First-principles data

[r²SCAN+SOC] Mg4In4Sn [I4/mmm], (001) surface, 4.4 Å film: surface energy σ = 0.57 J/m2